surface-bound SiClOH on (10-11)-oriented hexagonal MoSi<sub>2</sub> with silicon termination; rev-vdW-DF2; d<sub>min</sub>(O–Si), adsorbate O to surface Si: 1.85 Å; d<sub>min</sub>(Si–Mo), adsorbate Si to surface Mo: 2.53 Å; shortest adsorbate-surface Si-Si bond length: 2.74 Å; adsorbate O–H bond length: 0.98 Å; adsorbate O–Si bond length: 1.87 Å; adsorbate Si–Cl bond length: 2.09 Å
N2O adsorbed on bare NiSi(010), in the setting Pnma, whose b is the shortest axis, coverage 0.89 per nm², intact; rev-vdW-DF2 (remark: may include a relaxation of the slab itself; the thin slab distorts; the surface is metastable, as it has a lower form; at best metastable, as a reacted form is lower in r2SCAN+rVV10; a bond of the surface opens); d<sub>min</sub>(O_ads-Si_surf): 1.74 Å